Crystal; Space group; System; Functional; Remark; Result
Fe3Ga2C; P4132, no. 213; -; DFT-PBE; -; volume 10.9 Å³ per atom
ordered Hg0.5Mg0.5Te; P63mc, no. 186; -; r2SCAN+rVV10; doubtful: it includes the strain energy of another functional's geometry; formation energy -0.57 eV per atom
B2 TiRu; Pm-3m, no. 221; -; DFT-r2SCAN; without LO-TO splitting; highest zone-center phonon frequency 231 cm⁻¹
orthorhombic BiF3; -; (001) in-plane biaxial strain of -4.5%, no out-of-plane cell relaxation; DFT-PBE; -; "energy relative to the unstrained cell 44.59 meV/atom; mean in-plane stress, positive in tension -11.23 GPa"
ordered Si0.5Ge0.25Sn0.25; P3m1, no. 156; under biaxial strain of -1.5% in the (0001) plane; DFT-r2SCAN; -; "density of states within about 0.2 eV of the Fermi level 0.211 states/eV per atom; energy relative to the unstrained cell 4.252 meV/atom; mean in-plane stress, positive in tension -1.940 GPa"
NiAs-type SnCu; P63/mmc, no. 194; under uniaxial strain of +2.25% in the [0001] direction, other dimensions fixed; DFT-PBE; -; "density of states within about 0.2 eV of the Fermi level 0.345 states/eV per atom; mean Fermi velocity 10.87 10⁵ m/s; uniaxial stress, positive in tension 2.975 GPa"
cubic CdF2; -; -; DFT-r2SCAN; -; lowest optical phonon at the zone centre (negative if imaginary) 234.8 cm⁻¹
CdZnSnO4; Pmma; -0.8% biaxial strain in the (001) plane; DFT-PBE; -; "longest distance from Sn to its first shell of neighbours 2.165 Å; strain normal to the (001) plane 0.943 %"
SnMo2ReS8; P3m1, no. 156; -; DFT (LDA); -; density of states within about 0.4 eV of the Fermi level 0.285 states/eV per atom
Bi2OTe2; P4/nmm, no. 129; -; rev-vdW-DF2; -; calculated band gap 0.43 eV
ordered Sn0.25Si0.75C; Amm2, no. 38; +3% [001] uniaxial strain; PET-OMat-S (machine-learned potential); -; "energy relative to the unstrained cell 8.683 meV/atom; uniaxial stress, positive in tension 7.968 GPa"
Cd3Zn3STe5; Cm, no. 8; under biaxial strain of -1% in the (001) plane; DFT (LDA); -; volume 28.4 Å³ per atom